{"compound": "HfSiO4 (hafnium silicate)", "space_group": "I41/amd", "system": "phosphorus-for-silicon substitution, charge -1, Cs symmetry, atom: the defect's P, with 3 O and 1 Si as neighbours", "method": "DFT-r2SCAN", "Einstein frequency along the stiffest axis (all other atoms fixed) [cm⁻¹]": 729, "ν̃_E (intermediate-stiffness axis, all other atoms fixed) [cm⁻¹]": 584, "Einstein-oscillator wavenumber ν̃_E for one atom vibrating along its axis of smallest force constant in an otherwise rigid lattice [cm⁻¹]": 565}
{"compound": "α-quartz silica", "system": "nitrogen-for-oxygen substitution adjacent to an interstitial sodium atom, charge 0, atom: Na with 5 O at 2.19 to 2.64 Å, 1 N at 2.32 Å and 3 Si at 2.79 to 2.82 Å, part of the defect", "method": "r²SCAN ΔSCF", "remark": "such values missed their lab check, which had only other elements", "ΔEB(Na 1s) relative to Na_i (q = +1) [eV]": -1.58, "Na 1s initial-state CLS vs. Na_i (q = +1) [eV]": -1.42, "Na 1s XPS shift due to final-state effects (referenced to interstitial sodium in the +1 charge state) [eV]": -0.16}
{"compound": "I atom transfer from adsorbed SiClI to the Si-terminated Mo3Si(110) surface, leaving SiCl*", "method": "r²SCAN+rVV10//rev-vdW-DF2", "remark": "not checked against measurements", "reaction energy relative to isolated adsorbed species, without coadsorbate interactions [eV]": -0.19}
{"compound": "wurtzite ZnO(0001) hydroxylated with 5.6 bridging OH per nm², after substitution of 0.9 OH per nm² by Br", "system": "1.08 nm² supercell", "method": "rev-vdW-DF2//r²SCAN+rVV10", "remark": "a rebuilt layer, which a real surface needn't reach; the polar slab has an unscreened field", "ΔV_vac relative to the unmodified surface, referenced to the bulk-like potential in the slab interior [eV]": 0.76}
{"compound": "Ag2Sr", "space_group": "Imma", "system": "structure optimized with r2SCAN, axes chosen so that c > b > a", "method": "LAK + Boltzmann transport with a constant relaxation time", "remark": "the same calculation in r2SCAN missed its lab check on Hall coefficients for a constant mean free path", "ordinary RH at 295 K (H ∥ a, low-field limit, negative if electron-like) [×10⁻¹⁰ m³/C]": -4.39, "ordinary low-field Hall coefficient RH for B ∥ b at 295 K (negative for electrons) [×10⁻¹⁰ m³/C]": -3.77, "weak-field ordinary Hall constant at 295 K for a c-axis field (positive if hole-like) [×10⁻¹⁰ m³/C]": -1.92, "ordinary Hall coefficient R0 in the weak-field limit at 295 K, averaged over directions (negative for electron-like carriers) [×10⁻¹⁰ m³/C]": -3.36}
{"compound": "protolytic equilibrium [NbO(C3H2O4)(OH)(H2O)2] ⇌ [NbO(C3H2O4)(OH)2(H2O)]⁻ + H⁺ in aqueous medium", "system": "ligand, in any protonation state: malonate", "method": "ωB97M-V/C-PCM//B3LYP-D4 with no outer waters and a literature proton hydration energy", "remark": "the same calculation in ωB97M-V/SMD missed its lab check", "pKa (25 °C)": -4.3}
{"compound": "gas-phase reaction WI6⁻ → WI5 + I⁻", "method": "ωB97M-V//ωB97X-D3(BJ)", "remark": "not checked against measurements; far from the other functionals", "dissociation energy D_0 [eV]": 1.95}
{"compound": "antipolar orthorhombic ZrO2 (Pbca) with 3.12 cat.% Al, 3.12 cat.% Sc and charge-compensating oxygen vacancies (1.56% of O sites)", "system": "relaxed lattice parameters and positions (zero stress), one Zr30AlScO63 SQS, no configurational averaging", "method": "r²SCAN+rVV10", "remark": "not checked against measurements", "ΔE relative to the polar Pca2_1 phase [meV per formula unit]": -8.4}
{"compound": "Ni (nickel)", "space_group": "Fm-3m", "system": "Ni-site Cu impurity at the edge dislocation (b = 1/2⟨110⟩), slip vector 1/2⟨110⟩ on (111), line sense along ⟨112⟩, one defect per 8.7 Å of dislocation length", "method": "RPBE", "remark": "the same calculation in r2SCAN missed its lab check", "binding energy to the dislocation (positive = attractive) [eV]": 0.11}
{"compound": "bare TiN(100)", "system": "butanoic acid adsorbed, 1.16 nm² cell, gas at 10 Pa", "method": "transition-state theory on r²SCAN+rVV10", "remark": "not checked against measurements", "log10 θeq of the intact molecule at 250 °C, neglecting reactions": -1.1}
{"compound": "Hf(NH2)3⁺ + Cl + 2e⁻ channel in electron ionization of gaseous HfCl(NH2)3", "method": "r²SCAN-D4//ωB97X-D3(BJ)", "remark": "not checked against measurements", "0 K thermochemical threshold energy [eV]": 11.30}
{"compound": "zinc-blende indium arsenide", "system": "zinc-for-indium substitution, N_defect = 1e20 cm^-3, charge state -1, free-carrier scattering omitted", "method": "HSE06 (partly with r²SCAN force constants) + T-matrix and Boltzmann transport", "remark": "the same calculation in r2SCAN missed its lab check on dopants that give free carriers; the change in the bonds probably reaches beyond the atoms calculated", "mean inverse phonon lifetime at 0.5 THz from the defect mass difference alone [ns⁻¹]": 0.010, "mean inverse phonon lifetime at 1 THz from the defect mass difference alone [ns⁻¹]": 0.23, "mean inverse phonon lifetime at 1.5 THz from the defect mass difference alone [ns⁻¹]": 2.9, "mean inverse phonon lifetime at 2 THz from the defect mass difference alone [ns⁻¹]": 16}